compound	space group	case	theory	remark	result
4H-SiC(000-1) slab whose top-layer C atoms are each capped with a single H	-	etch step (*Si)3CH + NF2(g) → (*Si)3C• + NHF2(g) (NF2• taking H), cell area 0.98 nm²	HSE06-D3(BJ)//r2SCAN+rVV10 with a ωB97M-V cluster correction	r2SCAN+rVV10 missed its lab check on barriers; its electronic state is in doubt; on the hexagonally stacked one of this polytype's two terraces; semilocal DFT tends to lower or remove radicals' barriers	activation barrier (from the adsorbed state) 1.01 eV; overall barrier (largest rise from any state to a later one, desorption included) 1.24 eV
amorphous Al2O3 on amorphous InGaZnO4	-	O atom (bonded to 1 Al at 1.76 Å, 1 Ga at 1.81 Å and 1 Zn at 2.04 Å; 4.7 Å from the defect's centre; 0.1 Å into the amorphous InGaZnO4 from the interface) at an O vacancy (charge 0; 0.2 Å into the amorphous InGaZnO4 from the interface) in a stack	HSE06	one small model of the interface	intrinsic-atomic-orbital (IAO) charge of O (ground state) -0.95 e
HfO₂ (hafnium(IV) oxide)	Pca2₁	H in an interstitial position paired with substitutional Y on the Hf site, charge +1, spin 1/2, about C1 symmetry, nucleus: O with 3 Hf at 2.06 to 2.31 Å and 1 O at 2.36 Å, 2.36 Å from the atom with the most spin	HSE06	the electron may be partly the host's own	isotropic ¹⁷O hyperfine coupling a -40.9 MHz; axial ¹⁷O hyperfine coupling b (A∥ = a + 2b) -48.1 MHz; quadrupole coupling eQVzz/h of ¹⁷O -4.67 MHz; field-gradient asymmetry η 0.44; net spin on the atom (in its Voronoi cell) 0.294 electrons; net s spin on the atom (in its PAW sphere) 0.007 electrons
diffusion of S along the Mo(110)–TiN(111) coincidence boundary, TiN being Ti-terminated	-	surface cell ratio 14:13, misorientation 0.8°, ε1 = 0.2% and ε2 = -2.7% in TiN	r2SCAN	this method missed its lab check; an idealized interface	activation energy including any defect formation (along [-111]) 2.45 eV; activation energy including any defect formation (along [1-12]) 2.45 eV; activation energy in the easiest direction minus the bulk's -0.44 eV; activation energy in the easiest direction minus the bulk's, plus the segregation energy -1.91 eV